Calculations on MgIrPdAl in F-43m, cubic with r2SCAN meta-GGA yield an enthalpy of formation of -0.79 eV/atom.
Calculations on ScHfZn₄ in F-43m, cubic with r2SCAN meta-GGA yield a free-carrier plasma energy without interband screening of 4.23 eV, a ħω of the lowest plasmon of 14.27 eV, a LSPR quality factor −ε′/ε″ (λ = 633 nm) of 0.61, a solar absorptivity of the opaque material of 37 %, a visible light transmittance of a 10 nm film of 34 % and a mean interband ε″ (800–2500 nm) of 46.
With r2SCAN meta-GGA, we obtain for In₃Ga₈ in Immm, orthorhombic an occupation n_5s per In atom of 1.3, an EF-referenced center of mass of the occupied In 5s partial DOS of -3.94 eV, an occupation n_5p per In atom of 1.3, an EF-referenced center of mass of the occupied In 5p partial DOS of -3.79 eV, an occupation n_4s per Ga atom of 1.1 and an EF-referenced center of mass of the occupied Ga 4s partial DOS of -6.21 eV.
Calculations on Y₂MgRu₅B₂ in P4/mbm, tetragonal with r2SCAN meta-GGA yield a free-carrier plasma energy without interband screening of 4.01 eV, a lowest bare plasma energy over all polarisations of 2.54 eV, a ħω of the lowest plasmon of 13.26 eV, a LSPR quality factor −ε′/ε″ (λ = 633 nm) of 0.52, a solar absorptivity of the opaque material of 38 % and a visible light transmittance of a 10 nm film of 38 %.
With r²SCAN+U+rVV10, we obtain for sanguite (KCuCl₃) in P2₁/c, monoclinic a mean atoms-in-molecules (AIM) basin volume for K of 21.0 Å³, a mean atoms-in-molecules (AIM) basin volume for Cu of 11.5 Å³ and a mean atoms-in-molecules (AIM) basin volume for Cl of 29.5 Å³.
With r2SCAN meta-GGA, we obtain for V₅NiRu₆ in Immm, orthorhombic an elastic tensor component C11 of 404 GPa, an elastic tensor component C12 of 225 GPa, an elastic tensor component C13 of 157 GPa, an elastic tensor component C22 of 307 GPa, an elastic tensor component C23 of 205 GPa and an elastic tensor component C33 of 397 GPa.
Calculations on CsTl₂MoCl₈ in P2/m, monoclinic with r²SCAN+U+rVV10 yield an occupation n_5p per Cs atom of 6.0, a cesium 5p band centre (filled states only, valence band top at zero) of -7.00 eV, an occupation n_6s per Tl atom of 1.6, a thallium 6s band centre (filled states only, valence band top at zero) of -4.15 eV, an occupation n_6p per Tl atom of 1.0 and an occupation n_4d per Mo atom of 4.5.
With r²SCAN+rVV10, we obtain for Tl2Sn3Te4 in C2/m an occupation n_5s per Te atom of 1.8, an EF-referenced center of mass of the occupied Te 5s partial DOS of -11.43 eV, an occupation n_5p per Te atom of 4.3 and an EF-referenced center of mass of the occupied Te 5p partial DOS of -2.87 eV.
Calculations on RbBaCrCl₆ in P-31c, trigonal with r²SCAN+U+rVV10 yield a magnetic polarization J of 0.13 T.
With r²SCAN+U, we obtain for Fe₉Ti₇O₂₄ in P1, triclinic a Ti–O nearest-neighbor distance of 1.85 Å and a Fe–O nearest-neighbor distance of 1.90 Å.
With r²SCAN+rVV10, we obtain for CaMgBiI in R-3m, rhombohedral a V/N of 34.1 Å³ per atom.
Calculations on C₁₈H₃₄N₄O₁₀U in P-1, triclinic with r²SCAN+rVV10 yield an electron DOS effective mass of 34 m_0, an effective conduction band density of states (300 K) of 4.9e+21 per cm³, a CB1–CB2 separation of 0.01 eV, an effective mass of holes of 5.8 m_0, a valence band DOS mass of 5.5 m_0 and a VB effective density of states at room temperature of 3.3e+20 per cm³.